amorphous In-Ga-Zn-O (In:Ga:Zn = 1:3:2), Zn atom (bonded to 4 O; 3.90 Å from the defect) at an O vacancy holding one H (charge -1; as H on metal; the missing O was bonded to 1 Ga and 3 Zn; nearest metals Ga at 1.6 Å, Zn at 1.6 Å, Ga at 2.0 Å, Ga at 3.2 Å and Ga at 3.3 Å) | HSE06 on r²SCAN geometries (remark: such values missed their lab check; a learned potential made the glass; it may ionize in a larger cell; metals trap two of the electrons, and in HSE06 such forms are almost never as stable as charge +1) | ⁶⁷Zn quadrupole coupling constant (C_Q) 24.9 MHz
amorphous In-Ga-Zn-O (In:Ga:Zn = 1:3:6), Zn atom (bonded to 4 O; 2.47 Å from the defect) at an O vacancy holding two H (charge +2; as one H on metal and a hydroxyl; the missing O was bonded to 1 Ga and 3 Zn; nearest metals Ga at 1.8 Å, Zn at 2.1 Å, Zn at 2.3 Å, Zn at 2.8 Å and Zn at 3.3 Å) | HSE06 on r²SCAN geometries (remark: such values missed their lab check; a learned potential made the glass; the structure isn't a minimum in HSE06) | ⁶⁷Zn quadrupole coupling constant (C_Q) -29.5 MHz
amorphous In-Zn-O with In:Zn = 1:3, Zn atom (bonded to 4 O; 3.07 Å from the defect) at interstitial H (charge -1; as H on metal; nearest metals Zn at 1.7 Å, Zn at 1.7 Å, Zn at 2.9 Å, In at 2.9 Å and Zn at 3.1 Å) | LAK on r²SCAN geometries (remark: such values missed their lab check; a learned potential made the glass; usually not the lowest form at this charge) | ⁶⁷Zn quadrupole coupling constant (C_Q) 20.3 MHz
amorphous In-Ga-Zn oxide (In:Ga:Zn = 1:1:2), Zn atom (bonded to 4 O; 3.53 Å from the defect) at interstitial H (charge -1; as H on metal; nearest metals Zn at 1.7 Å, In at 1.9 Å, Ga at 2.9 Å, Zn at 3.4 Å and Zn at 3.5 Å) | HSE06 on r²SCAN geometries (remark: such values missed their lab check; a learned potential made the glass; usually not the lowest form at this charge) | ⁶⁷Zn quadrupole coupling constant (C_Q) -13.2 MHz